ordered Hf$_{0.5}$Zr$_{0.5}$Ir$_{3}$ (space group P4/mmm) by r²SCAN -> wavelength of the reflectance dip 530 nm, reflectivity at the dip 47 %
Mg$_{2}$AgAl (space group Cmcm) by r²SCAN -> average Bader volume per Mg atom 7.1 Å3, average Bader volume per Ag atom 37.5 Å3, average Bader volume per Al atom 23.8 Å3
C$_{12}$H$_{10}$ClN$_{3}$O$_{4}$ (space group P-1) by r2SCAN+rVV10 -> electron effective mass at 11° from the b axis 8.7 m_e, electron effective mass at 11° from the normal to the bc plane 15 m_e
MnCo$_{2}$As (space group Fm-3m) by r²SCAN -> unscreened free-carrier plasma energy ħω_p 4.95 eV, energy of the lowest-lying plasmon 21.48 eV, fraction of incident sunlight absorbed by an opaque specimen 51 %, luminous transmittance T$_{lum}$ for a 10 nm thin film 22 %, average interband ε₂ between 800 and 2500 nm 6.7
NiRh$_{3}$ (space group Pmmm) by r²SCAN -> absorption cross section per unit volume of a small sphere in water from 400 to 700 nm 7.2 μm²/μm³, absorption cross section per unit volume of a small sphere in water from 700 to 1350 nm 1.6 μm²/μm³
BiIn$_{2}$UO$_{8}$ (space group Cmmm) by r²SCAN -> formation energy -2.1 eV atom⁻¹
ordered AuGa$_{1.5}$Al$_{0.5}$ (space group P-4m2) by r²SCAN -> density of states at the Fermi level 0.30 per eV per atom
Sc$_{2}$CuZn (space group P4/mmm) by r²SCAN -> Sc 3d PDOS at E$_{F}$ (states/eV/Sc atom) 0.86, Cu 3d PDOS at E$_{F}$ (states/eV/Cu atom) 0.13, Zn 3d PDOS at E$_{F}$ (states/eV/Zn atom) 0.012
Zr$_{6}$CO$_{2}$N$_{3}$ (space group C2/m) by r²SCAN -> nitrogen 2p occupation number per atom 4.1, centre of gravity of the occupied N 2p states with respect to the Fermi energy -5.63 eV
Sr$_{4}$Fe$_{3}$WO$_{12}$ (space group P4/mmm) by r2SCAN+U -> slope of ln(magnetic moment) vs. ln(volume) 0.09, modulus of hydrostatic compression 166 GPa
double perovskite Ba$_{2}$YSbO$_{6}$ (space group Fm-3m) by r²SCAN -> highest nuclear quadrupole resonance frequency of oxygen 1.21 MHz
Nb$_{2}$Cr$_{4}$Ga$_{3}$C$_{3}$ (space group C2/c) by r²SCAN -> density of states at the Fermi level 0.62 per eV per atom
LiFe2P3O10 (space group P21/m) by r2SCAN+U -> electric field gradient (EFG) V$_{zz}$ at lithium nuclei 0.29 ×10²¹ V/m², Li quadrupolar asymmetry parameter η$_{Q}$ 0.35, magnitude of C$_{Q}$(Li) 0.277 MHz, highest nuclear quadrupole resonance frequency of lithium 0.142 MHz, electric field gradient (EFG) V$_{zz}$ at iron nuclei 19.0 ×10²¹ V/m², Fe quadrupolar asymmetry parameter η$_{Q}$ 0.07
Pt12In3Ge (space group P4/mmm) by r²SCAN -> Pt 5d PDOS at E$_{F}$ (states/eV/Pt atom) 0.79, In 5s PDOS at E$_{F}$ (states/eV/In atom) 0.15, In 5p PDOS at E$_{F}$ (states/eV/In atom) 0.086, Ge 4s PDOS at E$_{F}$ (states/eV/Ge atom) 0.019, Ge 4p PDOS at E$_{F}$ (states/eV/Ge atom) 0.088
NaBC$_{4}$N$_{4}$ (space group Fd-3m) by r²SCAN -> boron 2p occupation number per atom 2.3, occupied B 2p band centre relative to the VBM -4.29 eV, carbon 2p occupation number per atom 2.5, occupied C 2p band centre relative to the VBM -1.50 eV, nitrogen 2p occupation number per atom 3.5, occupied N 2p band centre relative to the VBM -0.66 eV
Ba$_{2}$RhPtGa (space group P4/nmm) by r²SCAN -> DOS(E$_{F}$) (with SOC) 0.49 per eV per atom